Simulation summary

Within TASK, missing O atom near the interface of amorphous HfO2 with amorphous Al2O3 (site with 1 Al and 3 Hf neighbors in amorphous HfO2, 0.5 Å away from interface 2) (remark: one site in one model; shallow levels aren't counted; a lower structure may be missing) is found to have a stable charge with the Fermi level at the VBM of amorphous HfO2 of 2 e and a stable charge with the Fermi level at the CBM of amorphous HfO2 of -2 e.